Q: What does PBEsol on HSE06 geometries give for a Zr–Zr defect pair (Zr_Hf–Zr_Hf) in baddeleyite-type HfO₂ (defect charge -1, electron spin 1/2, point symmetry ~C1)?
A: The total spin population on the Hf atoms is 0.20 electrons, the total spin population on the O atoms is 0.34 electrons and the total spin population on the Zr atoms is 0.46 electrons.